{"formula": "La-Ru-Ga compound La6Ru2Ga", "sg": "C2/m", "xc": "DFT (r2SCAN)", "⟨V_Bader⟩(La) [Å³]": 26.9, "⟨V_Bader⟩(Ru) [Å³]": 26.6, "⟨V_Bader⟩(Ga) [Å³]": 39.3}
{"formula": "Ca2MgNi4Ge3", "sg": "P-4m2", "xc": "DFT (r2SCAN)", "⟨V_Bader⟩(Ca) [Å³]": 13.2, "⟨V_Bader⟩(Mg) [Å³]": 6.3, "⟨V_Bader⟩(Ni) [Å³]": 17.7, "⟨V_Bader⟩(Ge) [Å³]": 20.7}